First-principles data

Formula, Symmetry, Case, Theory, Remark, Result
RbK2LaI6, R3, "neutral vacant potassium site (site 2 of 2), 30-atom cell, μ_i = μ_i(pure element)", r2SCAN+D4, doubtful: it includes the strain energy of another functional's geometry, formation energy 4.76 eV
BaSrGe, F-43m, -, HSE06, -, cell parameter a 7.886 Å; ρ 4.030 g cm⁻³; ⟨d_NN⟩ 3.415 Å; mean bond length at the Ge site for 8-fold coordination 3.415 Å
Sr2YSbO6(11-20), R-3, film thickness 11.7 Å, HLE16, -, electron affinity (EA) 4.07 eV
Sc2Ir3Zn(10-10), P-3m1, film thickness 11.5 Å, HSE06, -, E_vac − E_F 3.85 eV